Simulation summary

- bare (0001)-oriented cobalt surface, surface Co atom (bonded to 9 Co, and to S of the adsorbate; 0.1 Å above the adsorbate-free surface's top heavy atom; one of 2 alike) beside intact adsorbed EtSH, at a coverage of 1.19/nm²: RPBE ΔSCF on r2SCAN+rVV10 geometries (remark: its lab check passed, but had no case like this; its calibration, in a metal, may not carry over; at best metastable, as a reacted form is lower; about the mean of a spin-split line) core-level Co 2p3/2 binding energy (from the Fermi level, calibrated to one measured line) 778.20 eV
- clean Si-Co-Si trilayer-terminated CoSi₂(111), surface Co atom (bonded to 7 Si, and to N of the adsorbate; 0.6 Å below the adsorbate-free surface's top heavy atom) beside intact adsorbed N2O, at a coverage of 0.91/nm²: PBEsol ΔSCF on r2SCAN+rVV10 geometries (remark: its lab check passed, but had no case like this; its calibration, in a metal, may not carry over; at best metastable, as a reacted form is lower) core-level Co 2p3/2 binding energy (from the Fermi level, calibrated to one measured line) 778.66 eV